Computed values

According to TPSS, trigonal SrCd2As2 (#164) (uniaxially strained by +1.6% along [0001]) has an atomic volume of 26 Å^3/atom.